Zn on free-standing graphene with an O_4 divacancy (O substituting rim carbons) | r2SCAN+rVV10 (remark: not checked against measurements) | cross-layer diffusion barrier starting at the landing site 2.53 eV
one Na atom on free-standing pristine monolayer 1T-PtS2 | RPBE on r2SCAN+rVV10 geometries (remark: not checked against measurements) | cross-layer diffusion barrier starting at the landing site 4.59 eV
one O atom on free-standing monolayer 1H-MoS2 with O in place of one S of the upper face | rev-vdW-DF2 on r2SCAN+rVV10 geometries (remark: r2SCAN+rVV10 missed the one such barrier measured; bonds of the sheet break open; the atom probably desorbs more easily than it passes; changing places with one of the sheet's atoms may be far easier; partly strain, at r2SCAN+rVV10's lattice constant) | barrier to pass through the sheet from where it lands (from above) 3.22 eV | barrier to pass through the sheet from where it lands (from below) 3.25 eV
Mn on free-standing pristine graphene under +4% biaxial strain (tensile) | RPBE on r2SCAN+rVV10 geometries (remark: not checked against measurements; assumes that the spin changes freely) | cross-layer diffusion barrier starting at the landing site 5.85 eV
one Pt adatom on free-standing monolayer 1H-MoS₂ carrying a columnar O double substitution of S | HSE06+rVV10 on r2SCAN+rVV10 geometries (remark: not checked against measurements) | cross-layer diffusion barrier starting at the landing site 3.22 eV
lone indium adatom on suspended monolayer 1H-MoS₂ with one oxygen dopant replacing an S atom of the upper face | rev-vdW-DF2 on r2SCAN+rVV10 geometries (remark: not checked against measurements) | energy barrier for penetration through the sheet from above, measured from the landing site 7.01 eV | activation energy for passing through the sheet from below, starting from the landing site 6.62 eV
single nickel adatom on suspended monolayer MoTe₂ (1H polytype) without defects | rev-vdW-DF2 on r2SCAN+rVV10 geometries (remark: not checked against measurements) | cross-layer diffusion barrier starting at the landing site 0.30 eV
single Cr adatom on free-standing pristine monolayer h-BN under 4% biaxial tensile strain | r2SCAN+rVV10 (remark: not checked against measurements; assumes that the spin changes freely) | cross-layer diffusion barrier starting at the landing site 4.64 eV
single Na atom on a free-standing 1H-MoS₂ sheet one layer thick, with one S vacancy on its upper face, stretched 4% biaxially | RPBE on r2SCAN+rVV10 geometries (remark: not checked against measurements) | energy barrier for penetration through the sheet from above, measured from the landing site 5.11 eV | activation energy for passing through the sheet from below, starting from the landing site 4.87 eV
lone aluminum adatom on suspended monolayer 1H-WS₂ with one oxygen dopant replacing an S atom of the upper face | rev-vdW-DF2 on r2SCAN+rVV10 geometries (remark: not checked against measurements) | energy barrier for penetration through the sheet from above, measured from the landing site 4.96 eV | activation energy for passing through the sheet from below, starting from the landing site 4.34 eV
single Bi atom on freestanding 1T-SnS₂ monolayer with two S vacancies at nearest sites on opposite faces | HSE06+rVV10 on r2SCAN+rVV10 geometries (remark: not checked against measurements) | cross-layer diffusion barrier starting at the landing site 1.85 eV | trans-sheet penetration energy barrier measured from the deepest adsorption or binding site 2.02 eV
lone palladium adatom on suspended monolayer graphene with a subnanometre one-ring pore (six C atoms removed) whose 6 edge atoms are each capped by one fluorine atom | RPBE on r2SCAN+rVV10 geometries (remark: not checked against measurements) | cross-layer diffusion barrier starting at the landing site 1.86 eV
single Sr adatom on a free-standing h-BN monolayer containing a divacancy | RPBE on r2SCAN+rVV10 geometries (remark: not checked against measurements; leaving the opening costs more) | cross-layer diffusion barrier starting at the landing site 3.74 eV
Cr adatom on a free-standing 1H-WS₂ monolayer with a V_S2 column vacancy (top and bottom S of the same column missing) | r2SCAN+rVV10 (remark: not checked against measurements; assumes that the spin changes freely) | cross-layer diffusion barrier starting at the landing site 3.71 eV
one Sn atom on free-standing graphene with a trivacancy | RPBE on r2SCAN+rVV10 geometries (remark: not checked against measurements; leaving the opening costs more) | cross-layer diffusion barrier starting at the landing site 1.14 eV
single Au atom on freestanding 1T-HfS₂ monolayer with two S vacancies at nearest sites on opposite faces | r2SCAN+rVV10 (remark: not checked against measurements; leaving the opening costs more) | cross-layer diffusion barrier starting at the landing site 1.41 eV
single zinc adatom on suspended monolayer NbS₂ (1H polytype) without defects | RPBE on rev-vdW-DF2 geometries (remark: not checked against measurements) | cross-layer diffusion barrier starting at the landing site 3.27 eV
single Zr atom on freestanding 1T-HfS₂ monolayer with two S vacancies at nearest sites on opposite faces | RPBE on r2SCAN+rVV10 geometries (remark: not checked against measurements; a trap on the path costs more to leave) | cross-layer diffusion barrier starting at the landing site 1.70 eV
single Bi atom on freestanding pristine monolayer 1T-TiS₂ | RPBE on r2SCAN+rVV10 geometries (remark: not checked against measurements; assumes that the spin changes freely) | cross-layer diffusion barrier starting at the landing site 3.39 eV
Mn single atom + 21.8° 5/7 tilt GB (B-B bonds) in free-standing h-BN monolayer | HSE06+rVV10 on r2SCAN+rVV10 geometries (remark: not checked against measurements; assumes that the spin changes freely) | energy barrier for penetration through the sheet from above, measured from the landing site 3.10 eV | activation energy for passing through the sheet from below, starting from the landing site 2.98 eV
single cesium adatom on suspended monolayer MoSe₂ (1H polytype) without defects | RPBE on r2SCAN+rVV10 geometries (remark: not checked against measurements) | cross-layer diffusion barrier starting at the landing site 10.84 eV
single Ni atom on freestanding 1H-phase MoS₂ monolayer with both S atoms removed from each of two neighbouring columns | rev-vdW-DF2 on r2SCAN+rVV10 geometries (remark: not checked against measurements) | cross-layer diffusion barrier starting at the landing site 1.56 eV
isolated Ta atom on free-standing monolayer h-BN with a four-atom hole (one N and its 3 neighbours) passivated by one H on each of its 6 rim atoms | r2SCAN+rVV10 (remark: not checked against measurements) | cross-layer diffusion barrier starting at the landing site 0.90 eV
lone molybdenum adatom on suspended monolayer 1H-MoTe₂ with one oxygen dopant replacing an Te atom of the upper face | rev-vdW-DF2 on r2SCAN+rVV10 geometries (remark: not checked against measurements; a trap on the path costs more to leave; from below, a trap on the path costs more to leave) | energy barrier for penetration through the sheet from above, measured from the landing site 1.29 eV | activation energy for passing through the sheet from below, starting from the landing site 0.42 eV
one Ga atom on free-standing graphene with a divacancy whose 4 rim atoms are replaced by O | r2SCAN+rVV10 (remark: not checked against measurements) | cross-layer diffusion barrier starting at the landing site 1.64 eV
one Pd atom on free-standing monolayer 1H-MoSe2 with a vacancy of one Mo and three of its Se neighbours (cut from the upper face) | r2SCAN+rVV10 (remark: not checked against measurements; leaving the opening costs more) | energy barrier for penetration through the sheet from above, measured from the landing site 0.57 eV | activation energy for passing through the sheet from below, starting from the landing site 0.02 eV
single Al atom on freestanding 1T-SnS₂ monolayer with two S vacancies at nearest sites on opposite faces | r2SCAN+rVV10 (remark: not checked against measurements; a trap on the path costs more to leave) | cross-layer diffusion barrier starting at the landing site 1.54 eV
Mg single atom on pristine GaS monolayer, free-standing | RPBE on r2SCAN+rVV10 geometries (remark: not checked against measurements) | cross-layer diffusion barrier starting at the landing site 2.14 eV
single Ag atom on suspended monolayer h-BN with a B monovacancy, 4% biaxial tension applied | HSE06+rVV10 on r2SCAN+rVV10 geometries (remark: not checked against measurements; leaving the opening costs more) | cross-layer diffusion barrier starting at the landing site 1.17 eV
one Co atom on free-standing monolayer 1T-TiS2 with one S vacancy in the upper face | HSE06+rVV10 on r2SCAN+rVV10 geometries (remark: not checked against measurements) | energy barrier for penetration through the sheet from above, measured from the landing site 0.52 eV | activation energy for passing through the sheet from below, starting from the landing site 1.02 eV | trans-sheet penetration energy barrier measured from the deepest adsorption or binding site 0.44 eV
one Cu atom on free-standing pristine monolayer 1H-WS2 | r2SCAN+rVV10 (remark: not checked against measurements) | cross-layer diffusion barrier starting at the landing site 4.47 eV
one Mo atom on free-standing monolayer 1H-WS2 with a vacancy of one W and three of its S neighbours (cut from the upper face) | r2SCAN+rVV10 (remark: not checked against measurements; the top is a crossing of two electronic states; assumes that the spin changes freely; leaving the opening costs more) | energy barrier for penetration through the sheet from above, measured from the landing site 0.15 eV | activation energy for passing through the sheet from below, starting from the landing site 0.85 eV | trans-sheet penetration energy barrier measured from the deepest adsorption or binding site 0.86 eV